Simulation summary

1. Ti5AlPb2(101) slab [I4/mcm], 11.6 Å thick film: HSE06 theoretical band gap 0.00 eV
2. Ti2Ru5Al3 [P2/m], (110) surface, 8.3 Å film: HISS theoretical band gap 0.00 eV
3. CaMgBi2 [P4/nmm]: HSE06 theoretical band gap 0.00 eV
4. NaBeP [P4/nmm]: N12-SX theoretical band gap 2.08 eV
5. V3Rh2 [I4/mmm], (101) surface, 8.6 Å film: PBEsol theoretical band gap 0.00 eV
6. BaPd2Au [R-3m], (11-20) surface, 4.6 Å film: HISS theoretical band gap 0.00 eV
7. strontium monoxide, film with its surfaces parallel to the (10-11) planes, around 15 angstroms thick, outermost oxygen swapped out for selenium: LDA theoretical band gap 0.77 eV
8. CoNiSnSb [Pmma]: HSE06 theoretical band gap 0.00 eV